According to r2SCAN, a substitutional Cl impurity at the P site in zinc-blende GaP (lowest-energy configuration for each charge state) (remark: not checked against measurements) has a relaxation volume at charge +2, Fermi level at the top of the valence band of 13.0 Å³, a relaxation volume of the defect with charge +2, electron chemical potential at the CBM of 6.9 Å³, a dΔE_f/dε for (001) in-plane biaxial strain (positive in tension), q = +2, ε$_{F}$ = 0 at the VBM of -82 meV/% and a formation energy change per unit tensile strain under [110] uniaxial stress, q = +2, E$_{F}$ at the valence band maximum of -40 meV/%.

At the r2SCAN level, interstitial H in cubic Y2O3 (Ia-3) (charge +1, C1 symmetry, local vibrational mode: the 2nd highest of 3, a bend or wag of H across its bond to O) shows a harmonic vibrational frequency of 1017 cm⁻¹, a harmonic frequency with the defect's H replaced by D of 740 cm⁻¹ and a ¹⁸O-labelled mode wavenumber in the harmonic approximation (label replacing one ¹⁶O at 0.99 Å from the H of the defect) of 1015 cm⁻¹.

According to rev-vdW-DF2, CH$_{3}$CH(CH$_{3}$)OH* dissociation to CH$_{3}$CH(CH$_{2}$)OH* + H* at the (111) surface of rhodium (remark: not checked against measurements) has a reaction energy with each species adsorbed separately of 0.00 eV.

At the PBE0-D3(BJ) level, gaseous ZnBr shows a permanent dipole moment of 2.51 D, a highest occupied molecular orbital (HOMO) energy of -6.55 eV, a calculated HOMO-LUMO separation of 2.94 eV, a ZPVE of 1.6 kJ mol⁻¹, a standard molar entropy S°_m(298 K) of 256 J/(mol K) and a harmonic wavenumber of the strongest infrared band of 272 cm⁻¹.

At the RPBE//r2SCAN+rVV10 level, the removal of one surface atom as TiCl4(g) on originally bare rutile-type TiO$_{2}$(110) slab with 5.2 O nm⁻² removed and 2 Cl added in place of each (1.15 nm² supercell) (remark: not checked against measurements; a rebuilt layer, which a real surface needn't reach; an upper bound; sensitive to the slab's thickness) shows a removal energy at the easiest site found, with any ligands taken from the surface of -0.65 eV.

At the HSE06 level, a regular C-C bond with added F near the interface of SiO2 on the polar faces of 4H-SiC (model 4) (1.1 Å into the 4H-SiC from interface 1, the Si face, (0001), of 4H-SiC against SiO2) (remark: one site in one model; the passivant doesn't stay bonded at the defect; not checked against measurements) shows a reaction energy of defect passivation against molecular F$_{2}$, with the Fermi level half the band gap above the 4H-SiC valence band edge (positive if endothermic, negative if exothermic) of -1.80 eV and a passivation reaction energy (negative if exothermic) from HF, releasing 1/2 H2 (Fermi level at mid-gap of 4H-SiC) of 1.10 eV.

At the LAK + Boltzmann transport with a constant relaxation time level, Pd$_{2}$In$_{3}$ (#164) (DFT-r2SCAN optimised crystal structure) (remark: the same calculation in r2SCAN missed its lab check on Hall coefficients for a constant mean free path) shows an ordinary low-field Hall coefficient R$_{H}$ for B ∥ a at 295 K (negative for electrons) of 2.51 ×10⁻¹⁰ m³/C, an ordinary weak-field Hall coefficient at 295 K with the field along the c axis (negative for electron-like carriers) of 3.83 ×10⁻¹⁰ m³/C and an ordinary Hall effect (OHE) coefficient averaged over orientations at 295 K (weak field, negative for electrons) of 2.95 ×10⁻¹⁰ m³/C.

At the PBE0-D3(BJ)//ωB97X-D3(BJ) level, the gas-phase DEA pathway of Co(CO)$_{4}$ with Co(CO)$_{3}$⁻ as the ionic fragment and CO as the neutral fragment (remark: not checked against measurements; the double hybrid and the other functionals disagree) shows a thermochemical threshold at 0 K of -0.27 eV.

At the r2SCAN level, C on O's site in monoclinic HfO2 (P21/c) (on the O site with 4 Hf neighbours at a mean 2.20 Å, net spin 0 μB at charge 0 and 1 μB at charge -1) (remark: one charge is never the lowest (negative U); the spin is unsure; a lower electronic state was found; such energies were too low in their lab check) shows a vertical optical ionization energy, electron to the conduction band, initial charge state -1 of 4.34 eV.

According to LAK on r2SCAN geometries, a Ga atom (with a share of the trapped electrons; neighbours O at 1.86, 1.89 and 1.94 Å; nearest metal In at 2.71 Å; 1.7 Å from the defect) at an O vacancy (charge 0; the missing O was bonded to 3 In and 1 Ga; nearest metals In at 1.7 Å, Ga at 1.7 Å, In at 2.6 Å, In at 2.8 Å and In at 3.5 Å) in amorphous In-Ga-Zn oxide (In:Ga:Zn = 3:1:1) (remark: such values missed their lab check; a learned potential made the glass) has a ⁷¹Ga quadrupole coupling constant (C_Q) of 15.4 MHz and an asymmetry η$_{Q}$ of the quadrupole coupling tensor of 0.45.

According to LAK on r2SCAN geometries, an In atom (neighbours O at 2.06, 2.25, 2.26, 2.27 and 2.29 Å; H at 1.83 Å; nearest metal Zn at 3.12 Å; 1.83 Å from the defect) at interstitial H (charge -1; as H on metal; nearest metals In at 1.8 Å, In at 2.0 Å, In at 2.9 Å, In at 3.0 Å and Ga at 3.0 Å) in amorphous mixed oxide of indium, gallium and zinc in the atomic proportions 4:1:1 (remark: such values missed their lab check, which had only other elements; a learned potential made the glass; usually not the lowest form at this charge) has a ¹¹⁵In quadrupolar coupling constant C_Q of -335 MHz and an asymmetry η$_{Q}$ of the quadrupole coupling tensor of 0.26.

At the HSE06 on r2SCAN geometries level, an O atom (bonded to 3 Ga; 3.24 Å from the defect) at an O vacancy holding one H (charge -1; as H on metal; the missing O was bonded to 3 In and 1 Ga; nearest metals Ga at 1.7 Å, In at 1.8 Å, In at 2.5 Å, Ga at 3.6 Å and Ga at 3.7 Å) in a-In-Ga-O (cation ratio In:Ga = 1:1) (remark: such values missed their lab check; a learned potential made the glass; metals trap two of the electrons, and in HSE06 such forms are almost never as stable as charge +1) shows a C_Q(¹⁷O) of 5.16 MHz.